Simulation summary

* NbNBr2 in Imm2, #44: r2SCAN+rVV10 density 4.60 g/cm³, energy above competing phases 294 meV/atom, cohesive energy 4.40 eV/atom